Q: What does HSE06 on r2SCAN geometries give for InP:Si (F-43m, N_Si = 6.1×10²⁰ cm⁻³, 3.12% of P sites) (periodically repeated neutral impurity, at the pure host's r2SCAN+rVV10 lattice constants, SOC not included) (remark: not checked against measurements)?
A: The Fermi level below the valence band edge (undoped host with as many holes in jellium) is 0.185 eV.